trigonal BaMoWO6 (space group P312, trigonal) by DFT (PBEsol) => theoretical band gap 0.00 eV
monoclinic Y2Sc2AlN5(100) surface (space group C2/m, monoclinic), slab thickness = 18.8 Å by DFT-LDA (remark: doubtful: the gap is so narrow that the bands may be crossed or inverted) => theoretical band gap 0.04 eV